An iron dopant on a titanium site (FeTi) (site 1 of 2) in Ti<sub>2</sub>ZrHf<sub>2</sub>S<sub>10</sub> [P3m1] (1 in every 6 substituted) was studied in rVV10 (remark: doubtful: the moment doesn't fit the electron count, so bands are partly filled on this k-mesh), where its total spin magnetic moment of the cell equals 1.875 μ_B and its maximum atom-resolved spin moment equals 1.796 μ_B.
Within r2SCAN+rVV10, B substituting for Zn in Sr3ZnPtO6 [R-3c] (1 in 4) is found to have a total spin magnetic moment of the cell of 1 μ_B and a maximum atom-resolved spin moment of 0.255 μ_B.
Within LDA, a neutral Li interstitial in CrPSe4 [P-1] (36-atom cell) is found to have a total spin magnetic moment of the cell of 18.93 μ_B and a maximum atom-resolved spin moment of 3.363 μ_B.
Neutral sulfur on the nickel site (SNi) (site 1 of 2) in tavorite-type NiLiSO<sub>4</sub>F (periodic cell with 32 atoms) was studied in r2SCAN-L, where its total spin magnetic moment of the cell equals 0.000 μ_B and its maximum atom-resolved spin moment equals 1.689 μ_B.